Task: estimate the PBEsol+DMFT result for La2Pd2PSbO2 (space group P4mm) (on the lattice of La2Pd2PAsO2).
Answer: computed band gap E$_{g}$ 0.00 eV

Task: estimate the r²SCAN result for LaInN (space group P4/nmm).
Answer: crystal density 5.560 g/cm^3, mean NN distance 2.628 angstrom, lattice constant a 4.242 angstrom, c-axis lattice parameter 8.886 angstrom and avg. NN distance at the N site (4 neighbors) 2.375 angstrom